Calculated properties

Nb
functional: r2SCAN meta-GGA
absorption of a small sphere in water (400 to 700 nm): 13 μm²/μm³
absorption of a small sphere in water (700 to 1350 nm): 4.6 μm²/μm³

Y2Zn3In3 [Pmmm]
functional: r2SCAN meta-GGA
reflectance (450 nm): 68 %
reflectance (550 nm): 69 %
reflectance (633 nm): 68 %
reflectance (650 nm): 68 %

Cm2BrCl5 [Pm]
functional: r²SCAN+rVV10
field gradient Vzz (Br): -7.87 ×10²¹ V/m²
field gradient's asymmetry (Br): 0.74
quadrupole coupling size (Br): 58.8 MHz
highest NQR line (Br): 32.0 MHz

Cs4PaO4 [C2/m]
functional: r²SCAN+rVV10
electrons per atom (filled shells, O 2p): 4.9
band centre from the Fermi level (filled shells, O 2p): -4.09 eV

Na2MgThS4 [P2/m]
functional: r2SCAN meta-GGA
electron density of states mass: 1.4 m_e
effective density of conduction states at 300 K: 4e+19 per cm³
distance to the next conduction band: 0.97 eV
hole mass: 1.6 m_e
hole density of states mass: 2.8 m_e
effective density of valence states at 300 K: 1.2e+20 per cm³

K3Tm3US8 [R-3m]
functional: r²SCAN+rVV10
nearest neighbours (Tm–S): 2.70 Å
nearest neighbours (U–S): 2.72 Å
nearest neighbours (K–S): 3.17 Å

TiNb7 [I4/mmm]
functional: r2SCAN meta-GGA
interband ε2 (3 eV): 18
interband ε2 (5 eV): 17

Ca4TlPb3 [P4/mmm]
functional: r2SCAN meta-GGA
energy of formation: -0.61 eV per atom

Mg4Pd5Zn [P4/mmm]
functional: r2SCAN meta-GGA
interband ε2 (0.5 eV): 61
interband ε2 (0.75 eV): 29
interband ε2 (1 eV): 18
interband ε2 (1.25 eV): 13
interband ε2 (1.5 eV): 11
interband ε2 (2 eV): 9.4

C22H14N2 [P-1]
functional: r²SCAN+rVV10 shifted to the HSE06 gap
calculated onset above band gap: 0.16 eV
onset of direct absorption at 10 per μm: 3.94 eV
direct absorption at 589 nm: 0.00 per μm
efficiency of an ideal solar cell 0.5 μm thick by direct absorption: 1.2 %

FePdBr7 [Pc]
functional: r²SCAN+U+rVV10
energy above hull: 102 meV/atom
density: 4.34 g/cm³

Bi2ZnPdO6 [R3]
functional: r2SCAN meta-GGA
calculated least direct gap: 0.98 eV
calculated band gap with spin-orbit coupling: 0.90 eV

TaCrIr2 [P4/mmm]
functional: r2SCAN meta-GGA
bulk modulus: 272 GPa

Mo2IrB2 [Pnnm]
functional: r2SCAN meta-GGA
nearest neighbours (B–B): 1.86 Å
nearest neighbours (Ir–B): 2.15 Å
nearest neighbours (Mo–B): 2.32 Å

B1 HoSe
functional: r2SCAN meta-GGA
reflectance (450 nm): 26 %
reflectance (550 nm): 64 %
reflectance (633 nm): 80 %
reflectance (650 nm): 82 %

C12H12BBrCdN8 [P4/n]
functional: r²SCAN+rVV10 shifted to the HSE06 gap
refractive index at long wavelengths: 1.75
electronic permittivity: 3.07
refractive index at 589 nm: 1.78
birefringence at long wavelengths: 0.047
birefringence at 589 nm: 0.051
Abbe number: 34

AgGaSe2 [Pmn21]
functional: r²SCAN+rVV10
energy of formation: -0.42 eV per atom
measured: AgGaSe2 (I-42d): formation enthalpy -239.4 kJ/mol (298 K, EMF)

BaSr3Ni2 [C2/m]
functional: r²SCAN+rVV10
electrons per atom (filled shells, Ba 5p): 6.0
band centre from the Fermi level (filled shells, Ba 5p): -14.20 eV
electrons per atom (filled shells, Ni 3d): 9.1
band centre from the Fermi level (filled shells, Ni 3d): -1.69 eV

Hf4GePN2 [P-6m2]
functional: r2SCAN meta-GGA
electrons per atom (filled shells, Hf 5d): 2.8
band centre from the Fermi level (filled shells, Hf 5d): -3.69 eV
electrons per atom (filled shells, Ge 4s): 1.4
band centre from the Fermi level (filled shells, Ge 4s): -9.12 eV
electrons per atom (filled shells, Ge 4p): 2.9
band centre from the Fermi level (filled shells, Ge 4p): -3.27 eV

Cs3PdH7 [P4/mbm]
functional: r2SCAN meta-GGA
nearest neighbours (Pd–H): 1.63 Å
nearest neighbours (Cs–H): 3.05 Å

SrMn(PO4)2 [C2/m]
functional: r²SCAN+U shifted to the HSE06 gap
onset of direct absorption at 1 per μm: 3.48 eV
calculated onset above band gap: 0.17 eV
onset of direct absorption at 10 per μm: 3.74 eV
direct absorption at 589 nm: 0.00 per μm
efficiency of an ideal solar cell 0.5 μm thick by direct absorption: 1.4 %

CsRbIn2Cl4 [P2/m]
functional: r²SCAN+rVV10
mean Bader charge (Cs): 0.84 e
mean Bader charge (Rb): 0.86 e
mean Bader charge (In): 0.78 e
mean Bader charge (Cl): -0.81 e

Sr(BH4)2 [Pbcn]
functional: r2SCAN meta-GGA
electron density of states mass: 1.8 m_e
effective density of conduction states at 300 K: 5.9e+19 per cm³
distance to the next conduction band: 0.00 eV
hole mass: 1.9 m_e
hole density of states mass: 1.6 m_e
effective density of valence states at 300 K: 5.1e+19 per cm³

Mg12RhZn6 [R-3]
functional: r2SCAN meta-GGA
unscreened plasma energy of free electrons: 4.48 eV
least unscreened plasma energy over polarisations: 4.13 eV
lowest plasmon: 11.48 eV
plasmonic quality −ε1/ε2 at 633 nm: 0.97
sunlight absorbed by an opaque piece: 22 %
daylight through a 10 nm film: 16 %